First-principles data

formula, case, method, remark, result
CoI2* dissociation to CoI* + I* on the CoSi(100) surface exposing both Co and Si, -, rev-vdW-DF2, this method puts whole depositions too far uphill, ΔE_rxn (species adsorbed separately) 0.61 eV
surface reaction C5* (ring) → CCCCC* on Ir(211), ring-C5: a ring of bare carbon atoms, r²SCAN+rVV10//rev-vdW-DF2, not checked against measurements, ΔE_rxn (species adsorbed separately) -1.46 eV
"Si(GeH3)2(OH)-SiH3 + H2O2 reaction in water (Si-Si bond oxidation, SiGe cluster model)", "3 additional explicit water molecules, 1 M etchant, stepwise oxidation", ωB97M-V/C-PCM//B3LYP-D4, this method missed its lab check, maximum Gibbs energy rise from the reactants or any minimum to a later transition state at 25 °C 113.7 kJ/mol; log10(k_Eyring/s⁻¹) per bond at 25 °C with 1 mol/L etchant -7.1
non-crystalline InGaZnO4, "reaction Zn-O + H2O → Zn-OH + H-O of one molecule with one Zn-O bond, reaction at one typical 1.89 Å bond, where the attacked Zn has 4 O ligands and the departing O binds 2 Ga and 1 Zn at 114° and 128° to that bond", r²SCAN on r²SCAN+rVV10 geometries, "barely checked against measurements; a learned potential made the glass; other bonds change too; probably about 0.2 eV too low, to judge by coupled cluster on molecules; the search is unsure in glasses with a metal; includes the molecule's move from another atom, where it may react more easily; the attacked bond doesn't fully break", reaction barrier measured from the molecule's most stable state beside the bond 1.28 eV